First-principles data

amorphous-phase InGaZnO₄, Zn atom (bonded to 4 O; 2.79 Å from the defect) at interstitial H (charge -1; as H on metal; nearest metals Ga at 1.7 Å, Zn at 1.7 Å, Zn at 2.8 Å, Ga at 3.1 Å and Zn at 3.2 Å) by r2SCAN (remark: not checked against measurements; a learned potential made the glass; usually not the lowest form at this charge; without the cell's charged background, about 0.2 eV higher per unit of positive charge; with the core hole its sign may differ) => initial-state Zn 1s binding-energy shift (relative to its element's mean in the defect-free film) -0.11 eV, initial-state Zn 1s binding-energy shift (relative to the same atom without the defect) -0.01 eV